Calculated properties

[r2SCAN+rVV10] Cu2MoTe4 (copper molybdenum telluride) [No. 156], non-spin-polarized: calculated density = 7.08 g/cm^3, atomisation energy per atom = 3.60 eV/atom, density of states at the Fermi energy = 0.238 per eV per atom
[r²SCAN] WGaSi (tungsten gallium silicide) [No. 180]: calculated density = 10.93 g/cm^3, E_hull (compound itself excluded from the hull) = 79 meV per atom, atomisation energy per atom = 5.27 eV/atom, density of states at the Fermi energy = 0.33 per eV per atom
[r²SCAN] Na2Mn2GeTe5 [No. 62]: calculated density = 4.16 g/cm^3, atomisation energy per atom = 2.95 eV/atom
[r2SCAN+rVV10] Zn2OSe [No. 92]: calculated density = 5.55 g/cm^3, E_hull (compound itself excluded from the hull) = 124 meV per atom, atomisation energy per atom = 3.35 eV/atom
[r2SCAN+U+rVV10] BiCuNi2O6 (bismuth copper nickel oxide) [No. 62]: calculated density = 7.39 g/cm^3, E_hull (compound itself excluded from the hull) = 23 meV per atom
[r²SCAN] L21 Co2FeSi: calculated density = 7.63 g/cm^3, E_hull (compound itself excluded from the hull) = -54 meV per atom, atomisation energy per atom = 5.11 eV/atom, density of states at the Fermi energy = 0.17 per eV per atom
[r²SCAN] SrCuS2O6 [No. 11]: calculated density = 3.33 g/cm^3, atomisation energy per atom = 4.55 eV/atom
[r²SCAN] CaMnIrO6 [P-31c]: calculated density = 5.79 g/cm^3, E_hull (compound itself excluded from the hull) = -4 meV per atom, atomisation energy per atom = 5.07 eV/atom
[r²SCAN] Mg3N2 (magnesium nitride) [No. 166]: calculated density = 2.32 g/cm^3, atomisation energy per atom = 3.59 eV/atom [measured: Mg3N2 (Ia-3): density 2.7 g/cm³, cohesive energy 442.96 kcal/mol (enthalpy of atomisation at 298.15 K)]
[r²SCAN] Ba4CoS5 (barium cobalt sulfide) [No. 129]: calculated density = 4.37 g/cm^3, E_hull (compound itself excluded from the hull) = 26 meV per atom, atomisation energy per atom = 4.78 eV/atom, density of states at the Fermi energy = 0.09 per eV per atom
[r2SCAN+rVV10] BiOS [No. 2]: calculated density = 7.30 g/cm^3, E_hull (compound itself excluded from the hull) = 28 meV per atom, atomisation energy per atom = 3.80 eV/atom
[r²SCAN] FeInO3 [R3m]: calculated density = 6.18 g/cm^3, E_hull (compound itself excluded from the hull) = 24 meV per atom, atomisation energy per atom = 4.86 eV/atom